DFT results

amorphous In-Ga-O with In:Ga = 1:5, O atom (bonded to 4 Ga; 3.22 Å from the defect) at interstitial H (charge -1; as a hydroxyl; nearest metals Ga at 2.6 Å, In at 2.7 Å, Ga at 2.8 Å, Ga at 3.1 Å and Ga at 3.2 Å)
functional: DFT-r2SCAN
remark: such values missed their lab check; a learned potential made the glass; metals trap two of the electrons, and in HSE06 such forms are almost never as stable as charge +1; includes a lasting rearrangement of the glass
quadrupole coupling C_Q of ¹⁷O: 3.31 MHz
field-gradient asymmetry η: 0.84

amorphous In-Ga-Zn oxide (In:Ga:Zn = 1:4:1), O atom (of a hydroxyl; neighbours Ga at 1.92 Å (which has 5 O), Ga at 1.92 Å (5 O); H at 0.973 Å; 0.97 Å from the defect) at an O vacancy holding two H (charge +2; as one H on metal and a hydroxyl; the missing O was bonded to 2 Ga and 1 Zn; nearest metals Ga at 1.8 Å, Ga at 1.9 Å, Zn at 2.6 Å, Ga at 2.9 Å and Ga at 3.7 Å)
functional: LAK on r2SCAN geometries
remark: such values missed their lab check; a learned potential made the glass
quadrupole coupling C_Q of ¹⁷O: 6.87 MHz
field-gradient asymmetry η: 0.65